{"formula": "BaHgSn2Br8", "sg": "P-1", "xc": "r2SCAN+rVV10", "principal EFG component Vzz at the Hg site [×10²¹ V/m²]": -38.6, "ηQ(Hg)": 0.33}
{"formula": "NbFe6P4", "sg": "P-6m2", "xc": "r2SCAN + spin-orbit coupling", "m_orb(Nb) for M ∥ [243] [Bohr magnetons]": 0.003}
{"formula": "Sc2MgIr", "sg": "P4/mmm", "xc": "r2SCAN meta-GGA", "principal EFG component Vzz at the Ir site [×10²¹ V/m²]": -7.07, "ηQ(Ir)": 0.00, "absolute value of eQV_zz/h at the iridium nucleus [MHz]": 139, "highest zero-field quadrupole resonance frequency of the Ir nuclei [MHz]": 69.7}
{"formula": "Mg2Ir2Ge", "sg": "C2/c", "xc": "r2SCAN meta-GGA", "principal EFG component Vzz at the Ir site [×10²¹ V/m²]": -28.8, "ηQ(Ir)": 0.31}
{"formula": "La3CuGeSe7", "sg": "P63", "case": "on the r2SCAN+rVV10 structure", "measured": "band gap = 2.0 eV (hexagonal, approximate value)", "xc": "G0W0 and the Wannier-Mott model, for the lowest exciton, which may be dark or indirect", "remark": "with the binding by the Wannier–Mott model", "calculated optical energy gap [eV]": 2.30}
{"formula": "MgCN2", "sg": "R-3m", "case": "temperature: 600 K", "xc": "r2SCAN meta-GGA", "percentage contribution of four-phonon processes to the scattering of heat-carrying phonons": 26}
{"formula": "HgAu2F8", "sg": "P4/mcc", "xc": "r2SCAN + spin-orbit coupling", "number density of carriers of each sign without doping at 900 K [cm⁻³]": 2.8e+15}
{"formula": "KRuBr5", "sg": "P-1", "xc": "r2SCAN+rVV10", "magnetization M [Bohr magnetons per atom]": 0.00}
{"formula": "Sc3MnCo2", "sg": "P4/mmm", "xc": "r2SCAN meta-GGA", "N_3d(EF) of Sc in states/(eV·Sc atom)": 0.38, "N_3d(EF) of Mn in states/(eV·Mn atom)": 0.26, "N_3d(EF) of Co in states/(eV·Co atom)": 0.17}
{"formula": "PdIrSe4", "sg": "P2/m", "case": "193Ir Mössbauer spectrum", "xc": "r2SCAN+rVV10", "electric quadrupole splitting at the iridium nucleus [mm/s]": 1.70, "principal EFG component Vzz at the Ir site [×10²¹ V/m²]": 11.0, "ηQ(Ir)": 0.17}
{"formula": "TlMnGeCl6", "sg": "P312", "xc": "r2SCAN+U+rVV10", "magnetization M [Bohr magnetons per atom]": 0.00}
{"formula": "MgCrVO4", "sg": "Imma", "xc": "r2SCAN meta-GGA", "magnetic Curie temperature [K]": 133, "T_ord (mean field) [K]": 252, "spin-wave exchange stiffness D [meV Å²]": 214, "magnetic exchange stiffness (Aex) [pJ/m]": 1.2}
{"formula": "a-Fe-B-Zr-P (20 at.% B, 15 at.% Zr and 9 at.% P, balance Fe)", "xc": "r2SCAN meta-GGA", "remark": "a learned potential made the glass; the density missed its lab check", "mean coordination by solid-angle shells": 11.495, "mean bond length by solid-angle shells [Å]": 2.549}
{"formula": "MoPd6In", "sg": "P4/mmm", "xc": "r2SCAN + spin-orbit coupling", "μ_orb of Mo (spins ∥ c) [Bohr magnetons]": -0.012, "Mo orbital magnetic moment (spin quantization axis along a) [Bohr magnetons]": -0.020}
{"formula": "Pd12Pt3Zn", "sg": "P4/mmm", "xc": "r2SCAN + spin-orbit coupling", "magnetocrystalline anisotropy K [MJ/m³]": -0.78, "magneto-crystalline anisotropy energy E_MCA [meV per magnetic atom]": -0.077}
{"formula": "RbGe3NbO9", "sg": "P-6c2", "xc": "r2SCAN meta-GGA", "e⁻ polaron eff. mass [m₀]": 4.8}
{"formula": "SmIr3B2", "sg": "P6/mmm", "case": "mobile holes (h⁺)", "xc": "HSE06 hybrid DFT", "Seebeck coefficient S at T = 300 K and doping concentration 1e+18 cm⁻³ [μV/K]": -5, "Seebeck coefficient S at T = 300 K and doping concentration 1e+19 cm⁻³ [μV/K]": -5, "Seebeck coefficient S at T = 300 K and doping concentration 1e+20 cm⁻³ [μV/K]": -5, "Seebeck coefficient S at T = 300 K and doping concentration 1e+21 cm⁻³ [μV/K]": -4}
{"formula": "BaYCuTe2Se", "sg": "Cmcm", "case": "Se vacancy (V_Se)", "xc": "DD-RSH-CAM", "remark": "further charges may be stable", "(0/+2) charge transition level above the VBM [eV]": 0.91, "(0/+2) charge transition level below the CBM [eV]": 0.58}
{"formula": "La2Y3Pt4", "sg": "P2_1/c", "xc": "r2SCAN meta-GGA", "ηQ(La)": 0.15}
{"formula": "Hf2Co3Sn2", "sg": "R3m", "xc": "r2SCAN + spin-orbit coupling", "magnetocrystalline anisotropy K [MJ/m³]": 0.17, "magneto-crystalline anisotropy energy E_MCA [meV per magnetic atom]": 0.041}
{"formula": "Ir2S3", "sg": "Pbcn", "case": "interstitial H (H_i)", "xc": "HSE06 hybrid DFT", "(0/+1) charge transition level above the VBM [eV]": 1.17, "(0/+1) charge transition level below the CBM [eV]": 0.60}
{"formula": "Ni2IrSn", "sg": "P4/mmm", "xc": "r2SCAN meta-GGA", "absolute value of eQV_zz/h at the iridium nucleus [MHz]": 343, "highest zero-field quadrupole resonance frequency of the Ir nuclei [MHz]": 172}
{"formula": "LiCeEuSe3", "sg": "Cmcm", "xc": "r2SCAN+rVV10", "number of electrons in occupied 4p states per Se atom": 4.7, "barycentre of the filled part of the Se 4p band referenced to the valence band edge Ev [eV]": -3.28}
{"formula": "a-AlN/Ge7Sn gate stack", "xc": "r2SCAN meta-GGA", "remark": "a learned potential made the glass; this method failed its lab check", "insulator density [g/cm3]": 2.978, "ε∞ of the gate dielectric": 4.407}